Calculated properties

With HISS, we obtain for a pair made of a single vacancy and a substitutional tin impurity in diamond (carbon) (overall spin moment 1 μB when the defect charge is -1, 0 μB when it is -2) (remark: this method missed its lab check) a trap level Et − Ev (-2/-1) of 3.31 eV and a trap depth Ec − Et (-2/-1) of 2.71 eV. With r²SCAN, we obtain for interstitial S in ZrN (space group Fm-3m) (S takes a site of N and pushes that atom out, under 1 bar each of H2S and H2, if no compound forms) (remark: not checked against measurements; the lowest interstitial has a host atom off its site, which may take a high barrier to reach; in the undisturbed crystal it would dissolve less, bind to vacancies much more strongly and perhaps move faster; the small cell strains the interstitial, raising its energy) a common logarithm of the equilibrium S-to-host atom ratio in solid solution at 100 °C of -72.3, a common logarithm of the equilibrium S-to-host atom ratio in solid solution at 400 °C of -40.9 and a common logarithm of the equilibrium S-to-host atom ratio in solid solution at 800 °C of -26.2. With r²SCAN+rVV10 on rev-vdW-DF2 geometries, we obtain for an ordered monolayer of the alcohol C12H26O (R-OH → RO* + H*, R = dodecyl, H* on a surface anion) on bare ZnO(10-10) in the wurtzite structure (2.98 molecules/nm², 1 per cell) (remark: this kind of calculation missed its lab check; such changes were mostly too negative) a work function change upon coating (vacuum level shift, no band bending) of -0.72 eV. Calculations on an Ga atom dissolved interstitially in amorphous NbN (inserted into the largest voids, then relaxed, average over sites) with r²SCAN (remark: a learned potential made the glass) yield a net atomic charge of Ga from Bader analysis, saddle point of the easiest hop of 0.38 e, an atomic volume of Ga from Bader analysis, saddle point of the easiest hop of 14.5 Å3, a magnetic moment of Ga at the saddle point of the lowest-barrier hop of 0 μB and a NN distance of Ga (saddle point, lowest-barrier hop) of 2.00 Å. Calculations on the reaction Ir(cod)(Cp)* + O* → Ir(Cp)* + cyclo[CH(O)CH2CH2CHCHCH2CH2CH]* on Ir(100) (cod: 1,5-cyclooctadiene) with harmonic transition-state theory on r²SCAN+rVV10//rev-vdW-DF2 (remark: the same calculation in rev-vdW-DF2 missed its lab check on barriers; the path may rise further; only an estimate, as no saddle converged) yield a log₁₀(k1/s⁻¹), forward step, per site with θ = 1 for each adsorbed reactant, T = 200 °C of -10.0, a log₁₀(k1/s⁻¹), forward step, per site with θ = 1 for each adsorbed reactant, T = 300 °C of -6.0, a log₁₀(k1/s⁻¹), forward step, per site with θ = 1 for each adsorbed reactant, T = 400 °C of -3.1 and a log10 of the site-normalized backward rate constant in s⁻¹ at unit coverages, 300 °C of -33.4. Calculations on potassium diffusion by exchange with a vacancy in Re (rhenium) (space group No. 194) (on the Re sublattice, in a pair with one Re vacancy) with r²SCAN (remark: not checked against measurements) yield a barrier to long-range 3D migration of 2.51 eV and a peak energy of the highest impurity–vacancy exchange step, measured from the most strongly bound impurity–vacancy pair of 2.51 eV. With ωB97M-V//r²SCAN+rVV10, we obtain for the reaction O-H* + TaCl5 → O-TaCl4* + HCl (first ligand exchange) on hydroxylated monoclinic ZrO2(-111) with 4.5 bridging OH/nm² (A = 1.33 nm² per surface cell) (remark: not checked against measurements; a more strongly bound state lies off this path) a reactant adsorption energy (negative if bound) of -2.81 eV. With transition-state theory on RPBE//r²SCAN+rVV10, we obtain for the reaction Ge-O-H* + GaMe3 → Ge-O-GaMe2* + CH4 (next cycle's ligand exchange; following O-H* + GeCl4 → O-GeCl3* + HCl and then O-GeCl3* + H2O → O-GeCl2(OH)* + HCl and then O-GeCl2(OH)* + H2O → O-GeCl(OH)2* + HCl and then O-GeCl(OH)2* + H2O → O-Ge(OH)3* + HCl; the grafted Ge is bonded to one O of the surface) on (101)-oriented alpha-cristobalite SiO2 with a silanol number of 4.9 OH/nm2 (all single silanols) (in-plane supercell area of 1.63 nm²) (remark: r2SCAN+rVV10 missed its lab check on barriers) a log10 reaction rate (s⁻¹ per free site, from the gas, 1 Torr, 100 °C) of -11.2, a log10 reaction rate (s⁻¹ per free site, from the gas, 1 Torr, 200 °C) of -8.8, a log10 reaction rate (s⁻¹ per free site, from the gas, 1 Torr, 300 °C) of -7.3 and a log10 reaction rate (s⁻¹ per free site, from the gas, 1 Torr, 400 °C) of -6.2. Calculations on the band of the rock of CH3 bonded to N (the 2nd highest in wavenumber of 4 such; one mode per cell) at the reacting site before the step O-H* + O-SiMe2(NMe2)* → (O)2SiMe2* + HNMe2 (earlier: SiMe2(NMe2)2 binds at O-H and loses NMe2 as HNMe2) on InGaZnO4 (amorphous, surface OH: 6.9 nm⁻²) (in-plane cell area of 1.2 nm²) with rev-vdW-DF2 (remark: such values missed their lab check in r2SCAN+rVV10; one small patch, and a learned potential made the glass) yield a harmonic vibrational frequency of 1145 1/cm. With ωB97M-V/SMD//B3LYP-D4, we obtain for the aqueous cleavage of the Ti-N bond of Ti(OH)3-NHTi(OH)3 (a cluster model of the oxidised surface of a nitride of Ti) by HF2⁻ with NH4⁺ (3 further explicit waters, etchant at 1 mol/L, its parts already together, a path on which the metal first binds the new group) (remark: this method missed its lab check; no saddle was found, so a constrained structure stands in for it; includes the metal's uptake of water; the metal may hold too few waters; forms with a further bridge, which can be much lower, were left out) a ΔG(separated reactants → Ti-N cleavage TS3) at 25 °C of -64.1 kJ/mol. With HSE, we obtain for a pair made of a silicon-on-nitrogen antisite defect and a boron substitutional on silicon in β-trisilicon tetranitride (space group No. 176) (charge +1, spin 1/2, on the N site with 3 Si at a mean 1.73 Å, about C1 symmetry, nucleus: Si with 4 N at 1.71 to 1.86 Å, 2.83 Å from the atom with the most spin) (remark: the isotropic part lacks core polarization) a ²⁹Si A-tensor principal component of least magnitude of -14.2 MHz, a ²⁹Si hyperfine parameter A2 (principal values ordered by magnitude) of -14.9 MHz and a silicon-29 hyperfine interaction along the principal axis of strongest coupling of -18.3 MHz. Calculations on a pair made of a substitutional gallium impurity and a substitutional gold impurity in diamond cubic elemental silicon (space group No. 227) (charge -1, spin 1/2, about Cs symmetry, nucleus: Si with 4 Si at 2.35 to 2.37 Å, 2.36 Å from the atom with the most spin, mean of 2 alike) with r²SCAN on HSE06 geometries (remark: the isotropic part lacks core polarization) yield an A_iso(²⁹Si) of -18.7 MHz and an A_dip(²⁹Si) (A∥ = A_iso + 2A_dip) of -3.52 MHz. Calculations on a neutral Sb atom on N's site in GaN(000-1) surface with hydrogen adatoms (3/4 ML H, 1.05 nm² supercell) with RPBE//r²SCAN+rVV10 (remark: r2SCAN+rVV10 missed its lab check; includes a rearrangement of the surface) yield a segregation energy from the fifth atomic layer to a covered site in the top atomic layer (negative if favorable) of -2.85 eV, a segregation energy from the fifth atomic layer to a threefold top-layer site (negative if favourable) of -4.69 eV and an energy change on moving the solute from the fifth to the third atomic layer (negative if favourable) of -0.79 eV. Calculations on aluminum in an interstitial position in rutile germanium(IV) oxide (defects of charge +3 at 1×10²⁰ cm⁻³, no scattering by free electrons or holes, mean over crystal directions) with HSE06 (partly with r²SCAN force constants) + T-matrix and Boltzmann transport (remark: the same calculation in r2SCAN missed its lab check on dopants that give free carriers; the defect's scattering is probably a little low) yield a reduction in lattice thermal conductivity at room temperature of 39 % and a defect-induced thermal resistivity at room temperature of 12 m K/kW. With HSE06 on r²SCAN geometries, we obtain for a Zn atom (bonded to 4 O; 3.90 Å from the defect) at interstitial H (charge -1; as H on metal; nearest metals Zn at 1.7 Å, Zn at 1.7 Å, Zn at 1.7 Å, Zn at 3.3 Å and Zn at 3.4 Å) in amorphous In-Zn-O with In:Zn = 1:5 (remark: such values missed their lab check; a learned potential made the glass; usually not the lowest form at this charge) a ⁶⁷Zn NQCC (C_Q) of 14.0 MHz. Calculations on an In atom (bonded to 4 O and 1 H; to 5 O without the defect; 1.87 Å from the defect) at interstitial H (charge -1; as H on metal; nearest metals Zn at 1.6 Å, In at 1.9 Å, Zn at 2.7 Å, Zn at 3.0 Å and Zn at 3.1 Å) in amorphous In-Zn-O with In:Zn = 1:3 with r²SCAN (remark: not checked against measurements; a learned potential made the glass; usually not the lowest form at this charge; without the cell's charged background, about 0.2 eV higher per unit of positive charge; with the core hole its sign may differ) yield an initial-state contribution to the In 1s binding energy shift from the average over In atoms in the defect-free film of -0.04 eV and an In 1s binding energy shift in the initial-state approximation, relative to the same atom without the defect of -0.04 eV. Calculations on an O atom (bonded to 1 In, 1 Ga and 1 Zn at 1.82 to 2.05 Å) in amorphous oxide with a metal composition of In:Ga:Zn = 3:2:1 (melt-quench model no. 6, without defects) with r²SCAN (remark: such values missed their lab check; a learned potential made the glass) yield a nuclear quadrupole coupling constant C_Q of ¹⁷O of 3.20 MHz and a η (EFG) of 0.50. Calculations on an O atom (bonded to 3 In; 3.83 Å from the defect) at an O vacancy holding two H (charge 0; as two H on metals; the missing O was bonded to 2 In and 1 Zn; nearest metals Zn at 1.9 Å, In at 2.2 Å, In at 2.4 Å, Zn at 3.2 Å and In at 3.4 Å) in amorphous In-Zn-O with In:Zn = 5:1 with r²SCAN (remark: not checked against measurements; a learned potential made the glass; the structure isn't a minimum in HSE06; with the core hole its sign may differ) yield an initial-state contribution to the O 1s binding energy shift from the average over O atoms in the defect-free film of -0.11 eV and an O 1s binding energy shift in the initial-state approximation, relative to the same atom without the defect of -0.01 eV. Calculations on the aqueous cleavage of the Ge-Si bond of Ge(SiH3)2(OH)-SiH3 (a cluster model of SiGe) by HF2⁻ with NH4⁺ (3 further explicit waters, etchant at 1 mol/L, its parts already together, direct path with no adduct) with B3LYP-D4/C-PCM (remark: this method missed its lab check; ωB97M-V's barriers for Ge and SiGe are far above those from measured etch rates) yield a ΔG at 25 °C from the lower to the upper of the two points defining the ωB97M-V barrier of 161.8 kJ/mol. With r²SCAN, we obtain for Ar(i) diffusion in Ru (elemental ruthenium) (space group No. 194) (rate-limiting transition state for 3D diffusion, Ar adjacent to 5 Ru) an energy ħω of the lower of the two Ar modes transverse to the diffusion path (frozen lattice) of 57 meV and a ħω of Ar (stiffer of two modes perpendicular to the path, fixed host) of 57 meV. With PW6B95-D3(BJ)//ωB97X-D3(BJ), we obtain for the product complex for the gas-phase ligand-exchange reaction MoBr4 + SiH2I2 → MoBr3I + SiH2BrI (triplet state) (remark: not checked against measurements) an enthalpy relative to the separated reactants at 298 K of -28.6 kJ/mol. Calculations on H interstitial in amorphous In-Ga-Zn-O (In:Ga:Zn = 5:1:3) (structure 4, 168 atoms per cell) with HSE06 + transition-state theory with r²SCAN prefactors (remark: a learned potential made the glass; the activation energy is too high, to judge by measurements) yield an activation energy for defect diffusion (charge +1, 100–400 °C) of 1.02 eV and a base-10 logarithm of the diffusivity prefactor D0 in cm²/s in the +1 charge state, 100–400 °C of -3.2. With r²SCAN+rVV10, we obtain for gold (100) surface, bare before adsorption, with 0.7 × 10¹⁴ Cl atoms/cm² adsorbed (surface area of 1.34 nm² per cell) a number of cleaved back bonds in the supercell of 0. With LAK on r²SCAN geometries, we obtain for an O atom (bonded to 3 Ga; 3.33 Å from the defect) at an O vacancy holding one H (charge +1; as H on metal; the missing O was bonded to 3 Ga; nearest metals Ga at 1.9 Å, Ga at 2.0 Å, Ga at 2.4 Å, Ga at 2.8 Å and Ga at 3.6 Å) in a-Ga2O3 (remark: such values missed their lab check; a learned potential made the glass) a nuclear quadrupole coupling constant C_Q of ¹⁷O of 5.87 MHz. Calculations on the band of the antisymmetric N-C stretch of CH3 bonded to N (one mode per cell) at the reacting site after the step SiMe3(NMe2) → SiMe3* + NMe2* on pristine AlN(10-10) (in-plane cell area of 0.9 nm²) with GGA-PBEsol (remark: not checked against measurements; the product may have lower forms; rough, from few k-points) yield an infrared band strength per cell, summed over the two in-plane axes of 150 km/mol. Calculations on silicon at the coincidence-site-lattice interface between copper (111) and tantalum-terminated rock-salt TaN(111) (Γ = 1/0.72 atoms/nm², 13:9 interface supercell, twisted by 13.9°, TaN lattice strained -2.3% and -2.3%) with RPBE (remark: not checked against measurements; an idealized interface, with no sites tried inside the TaN; the partner has distorted) yield an energy change on moving the solute from a substitutional site in bulk Cu to the most stable segregation site of -0.62 eV. Calculations on polar orthorhombic (Pca21) Hf0.5Zr0.5O2 with Ta on 12.5% of the cation sites and N on 6.25% of the anion sites (zero external stress, single Hf14Zr14Ta4O60N4 SQS cell, concerted ferroelectric switching via tetragonal geometry) with HSE06 on r²SCAN+rVV10 geometries (remark: the tetragonal structure is distorted) yield a calculated Eg (at the transition state) of 4.50 eV. With unimolecular rate theory on r²SCAN-D4//PBE0-D3(BJ), we obtain for gaseous RhH(PF3)4 (10 Pa in 100 Pa of N2) (remark: the same calculation in ωB97M-V missed its lab check on main-group rates) a log10 of the upper limit to the total single-step unimolecular decomposition rate in s⁻¹ at 100 °C of 0.0 and a log10 of the upper limit to the total single-step unimolecular decomposition rate in s⁻¹ at 200 °C of 4.2. Calculations on dissociation of adsorbed H2 into 2 adsorbed H on Rh(111) precovered with 2.5 MeCp per nm² (in-plane cell area 1.57 nm²) with r²SCAN+rVV10//rev-vdW-DF2 (remark: not checked against measurements; an adsorbed state may be short-lived; only a state on top of the layer, and a chemisorbed one may have been missed; it may split as it lands; the slab's lower magnetic state isn't used) yield a reaction energy relative to isolated adsorbed species, without coadsorbate interactions of -0.98 eV. With r²SCAN, we obtain for an Mo atom dissolved interstitially in amorphous Ge2As3Se5 (total cell charge +1, mean over cells of the lowest-energy site) (remark: this method missed its lab check; a learned potential made the glass; the guest binds to a flaw of the glass in some cells) a shortest interatomic distance from Mo of 2.53 Å. Calculations on Mg on Al's site next to Mg on Al's site in alpha-Al2O3 (space group R-3c) (charge 0, spin 1, about Ci symmetry, nucleus: Mg with 6 O at 1.90 to 2.25 Å, part of the defect, 2.01 Å from the atom with the most spin, mean of 2 alike) with r²SCAN on HSE06 geometries (remark: the isotropic part lacks core polarization) yield a ²⁵Mg isotropic hyperfine coupling constant of 2.16 MHz and an anisotropic ²⁵Mg hyperfine coupling constant b (A∥ = a + 2b) of 0.17 MHz. Calculations on a Ga atom (bonded to 4 O; 3.21 Å from the defect) at an O vacancy (charge +2; the missing O was bonded to 1 Ga and 2 Zn; nearest metals Ga at 2.2 Å, Zn at 2.4 Å, Zn at 2.6 Å, Ga at 3.2 Å and Ga at 3.5 Å) in amorphous oxide with a metal composition of In:Ga:Zn = 1:4:1 with r²SCAN (remark: not checked against measurements; a learned potential made the glass; includes a lasting rearrangement of the glass; without the cell's charged background, about 0.2 eV higher per unit of positive charge; with the core hole its sign may differ) yield an initial-state contribution to the Ga 1s binding energy shift from the average over Ga atoms in the defect-free film of 0.14 eV and a Ga 1s binding energy shift in the initial-state approximation, relative to the same atom without the defect of 0.13 eV.